Calculated properties

According to r2SCAN+rVV10, one Ne atom in methyl-terminated OSG (SiCOH) with Me/Si ≈ 0.67 (Si27C18O45H54 cell) (at rest in the deepest energy well of a single cell, centered 3.18 Å from the closest atom of the undisturbed matrix, with a closest contact of 3.13 Å between Ne and H) (remark: the glass is a bond-switching model) has a harmonic wavenumber ν̃ of the highest-frequency guest mode in a rigid glass matrix of 40 cm^-1 and a guest harm. vib. freq. (2nd highest, glass fixed) of 40 cm^-1.